Crystal & Symmetry & Functional & Energy of formation [eV per atom] \\
\hline
Ca$_{6}$ZrO$_{8}$ & Fm$\bar{3}$m, no. 225 & DFT (r2SCAN) & -3.33 \\
ThOS & P4/nmm, no. 129 & DFT (r2SCAN) & -3.36 \\